Calculated properties

Task: estimate the r2SCAN+rVV10 result for Br2ITl3 (space group Cmcm, orthorhombic).
Answer: energy separation between the highest and second-highest valence bands at the VBM k-point 0.10 eV, closest approach in energy of the next band to the lowest conduction band in the vicinity of the CBM 0.20 eV, smallest energy separation to the next band among states near the valence band maximum 0.00 eV and mean valence-band hole mass parallel to the layers 0.35 mₑ

Q: What does r2SCAN, for the best-conducting or the mean polarisation give for GaLiMg (space group P63/mmc, hexagonal)?
A: The energy ħω_pl of the lowest plasma resonance (highest-conductivity or mean polarisation) is 12.69 eV.

Task: estimate the PBEsol, harmonic result for CuKNd2S4 (space group Cmcm, orthorhombic).
Answer: Cu-sublattice mean force constant with the PBEsol functional 62 N/m

Task: estimate the r2SCAN result for ScCr3Se4S2 (space group P-1).
Answer: maximum eigenvalue of the hole effective-mass tensor 1.41 mₑ, energy separation between the highest and second-highest valence bands at the VBM k-point 0.02 eV, closest approach in energy of the next band to the lowest conduction band in the vicinity of the CBM 0.16 eV and smallest energy separation to the next band among states near the valence band maximum 0.01 eV

Q: What does vdW-DF3-opt2 give for PPdRb (space group P4/nmm, tetragonal)?
A: The volumetric mass density is 4.10 g/cm³, the E_compound − E_competing phases is 96 meV atom⁻¹ and the N(EF) is 0.79 per eV per atom.

Q: What does PBEsol give for Al2IY2 (space group P63/mmc, hexagonal)?
A: The phonon-limited resistivity along the most conductive direction at room temperature is 20.67 μΩ-cm, the ratio of the largest to the smallest principal resistivity is 5.76, the ρph(77 K) from Ziman's resistivity formula is 4.89 μΩ-cm, the temperature coefficient of the phonon-limited resistivity at room temperature is 0.359 % per K, the Drude transport lifetime τtr at room temperature is 16.9 fs and the unscreened plasma energy ħω_p calculated with the PBEsol functional is 3.19 eV.

Q: What does r2SCAN+rVV10 give for BaHfSe3 (space group Pnma, orthorhombic)?
A: The average electron effective mass is 0.36 mₑ.

Task: estimate the r2SCAN result for ordered Ge0.25Si0.75O2 (space group C2, monoclinic).
Answer: static k value 4.3

Q: What does isotropic Eliashberg theory in PBEsol give for PdSi3Sr (space group I4mm, tetragonal)?
A: The Tc (isotropic Migdal–Eliashberg) is 1.3 K.

Q: What does r2SCAN give for CRuTi2 (space group I4mm, tetragonal)?
A: The magnetic moment per atom is 0.00 μ_B/atom.

Task: estimate the r2SCAN result for B5Eu2Os3 (space group C2, monoclinic).
Answer: maximum atomic magnetic moment μ_max 6.61 μB, saturation magnetisation μ_0M_s 0.00 T, absolute DOS spin polarization at EF 0.0 % and ferromagnetic stabilization energy relative to the lowest competing magnetic order -5 meV per magnetic atom

Task: estimate the r2SCAN result for Cl2HIn (space group Immm, orthorhombic).
Answer: volumetric mass density 3.51 g/cm³ and cohesive energy per atom 2.69 eV atom⁻¹